Calculations on Ag6AuIn in P4/mmm with DFT-r2SCAN yield an indium electric field gradient (V_zz) of -0.38 ×10²¹ V/m², an In-site field-gradient asymmetry parameter of 0.00, an unsigned quadrupole coupling constant (QCC) of In of 7.16 MHz and a highest-frequency In NQR line of 1.19 MHz.